Simulation summary

At the DFT (r2SCAN) level, Cs₂CuSbSe₄ (Fddd) shows a net magnetization of 0.00 Bohr magnetons per atom.